one B atom on free-standing monolayer h-BN with a 21.8° tilt boundary of pentagons and heptagons, with B-B bonds (final site on arrival from the upper side of the relaxed defect, whose faces are inequivalent) was studied in HSE06-D3(BJ) on r²SCAN+rVV10 geometries (remark: bonds of the sheet break open; the gap may be that of the cell's other boundary), where its calculated occupied–unoccupied gap at the Brillouin-zone centre (96-atom periodic sheet) equals 2.37 eV.
Within r²SCAN+rVV10, one silicon atom on free-standing monolayer hexagonal BN with a six-atom pore (one missing hexagon) (position: landing site) is found to have a calculated occupied–unoccupied gap at the Brillouin-zone centre (66-atom periodic sheet) of 1.26 eV.